First-principles data

crystal, symmetry, case, functional, remark, result
BiPd3Ca2, R-3m, "Pd_{Bi}[0] center, 24-atom cell, from the pure elements", HSE06, doubtful: it includes the strain energy of another functional's geometry, defect formation energy -0.40 eV
PdPtTe3Se, -, "V_{Te}[0] center (site 1 of 3) in a sheet, 24-atom cell", r²SCAN, -, density of states within about 0.4 eV of the Fermi level 0.425 states/eV per atom
W3Ti5C4, R3m, "Hf_{W} center (site 3 of 3), 1 in 12", GGA-PBEsol, "doubtful: the average over energy may be far from the value at the Fermi level itself, and can even change the other way", density of states within about 0.4 eV of the Fermi level 0.660 states/eV per atom
Co3Si (010), Cmcm, 11.0 Å film, GGA-PBEsol, -, surface energy 2.96 J/m²
Ga2Mn2Sc2C (010), C2/m, 8.2 Å film, r²SCAN, doubtful, mean distance to the nearest neighbour 2.161 Å; distance between the film's outermost nuclei 7.289 Å; shortest distance between two atoms 1.852 Å
V2NbHfC4, R3m, "B_{C} center (site 8 of 8), 12.5% B", r2SCAN+D3(BJ), -, density of states within about 0.4 eV of the Fermi level 0.392 states/eV per atom
Zr5Se3S, Cm, -, AM05, doubtful: it includes the strain energy of another functional's geometry, energy of formation -1.27 eV per atom
AlGaSe3 (11-20), R3c, 12.9 Å film, r²SCAN, "doubtful: the cells may differ in a second way, such as a distortion that only some of them made, so their differences needn't come from the stated change", ionization potential 6.38 eV
Fe4Pt3Ni9, Cmmm, -, r²SCAN, -, lattice constant a 7.245 Å; lattice constant b 14.53 Å; lattice constant c 3.623 Å
Ta2Co3Ni3Al4, I4/mmm, -, GGA-PBEsol, -, density of states within about 0.4 eV of the Fermi level 0.680 states/eV per atom; shear modulus (Hill average) 84.03 GPa; Young's modulus (Hill average) 221.0 GPa; highest zone-centre vibration of the computed cell 390.6 cm⁻¹; energy of mixing from TaCo3Al2 and TaNi3Al2 in the P4/mmm structure 9.596 meV/atom; Poisson's ratio (Hill average) 0.315
CoIr (010), Pnma, 8.4 Å film, HISS, -, calculated band gap 0.00 eV
AgPdZr (11-20), P63/mmc, 7.1 Å film, r²SCAN, -, work function 3.89 eV
CrZr2N3, Immm, -, r2SCAN+rVV10, -, net moment 0.44 μB per atom
Zn2Cu7Ca3, R-3m, -, GGA-PBEsol, -, elastic constant C33 143.8 GPa; elastic constant C44 33.50 GPa; Poisson's ratio (Hill average) 0.341; longitudinal speed of sound in a polycrystal 4.503 km/s; transverse speed of sound in a polycrystal 2.211 km/s; elastic Debye temperature 294.0 K
NbWO4, I41md, -, r²SCAN, -, volume 11.4 Å³ per atom
Al8CuPt2Ru, P422, -, r2SCAN+rVV10, "doubtful: the cells may differ in a second way, such as a distortion that only some of them made, so their differences needn't come from the stated change", density of states within about 0.4 eV of the Fermi level 0.416 states/eV per atom
SrSn2Te3, C2/m, "(010) surface, 13.7 Å film", r2SCAN+SOC, -, ionization potential 5.03 eV
Co4Fe (10-11), P-3m1, 8.5 Å film, BEEF-vdW, -, net moment 1.86 μB per atom
W2NbTa (110), Fm-3m, 4.5 Å film, MS1, -, density of states within about 0.2 eV of the Fermi level 1.260 states/eV per atom
In3Te2 (11-20), R-3m, 4.3 Å film, HSE06, doubtful, calculated smallest direct gap 0.519 eV
Bi2SbTe, R-3m, "(10-10) surface, 6.6 Å film", HSE06, -, work function 4.49 eV
AlScGe, Cmcm, -, GGA-PBEsol, -, energy of formation -0.65 eV per atom
Zr3GeO8, I-42m, "Cd_{Ge} center, 1 in 4", GGA-PBEsol, -, net spin moment of the cell 2 μB; largest spin moment on one atom 0.185 μB
Ir3Cu, C2/m, "neutral Cu vacancy, 36-atom cell", r²SCAN, -, density of states within about 0.4 eV of the Fermi level 0.883 states/eV per atom
Zn3PtY2, Pmm2, -, r²SCAN, -, density of states within about 0.4 eV of the Fermi level 0.588 states/eV per atom
SnMgGe2O6, R3, -, r2SCAN+rVV10, -, volume 13.6 Å³ per atom
TaSe3, P21/m, "Fe_{Ta} center (site 2 of 2), 1 in 8", rVV10, -, substitution energy 2.89 eV
Sn3PtRu2Mg3 (10-10), P-62m, 6.5 Å film, GGA-PBEsol, doubtful, density of states within about 0.2 eV of the Fermi level 0.651 states/eV per atom
beta-TcCl3, -, "two-dimensional crystal, 3 layers", rVV10, -, density of states within about 0.2 eV of the Fermi level 1.166 states/eV per atom
PdHf6As2, P31m, "Y_{Hf} center (4-fold site), 1 in 18", PET-OMAD-S (machine-learned potential), -, substitution energy 0.46 eV
Pd2Mo (100), Cmcm, 12.3 Å film, HSE06, -, calculated band gap 0.00 eV
RbCuF3, P4/mbm, -, HSE12s, -, density of states within about 0.4 eV of the Fermi level 0.203 states/eV per atom